Computed values

cleavage of the Si–N bond of the silicon nitride cluster model SiF₃-NHSiH₃ by H₃PO₄ in aqueous solution, explicit solvation by 2 further H2O, 1 mol dm⁻³ etchant, associative mechanism as an alternative to the lowest route found by r2SCAN-D4/SMD//B3LYP-D4 (remark: this method missed its lab check; ωB97M-V's Si-N barriers are far below those from measured etch rates) => effective activation Gibbs energy at 25 °C (maximum rise above the lowest preceding minimum, reactants included) 42.5 kJ/mol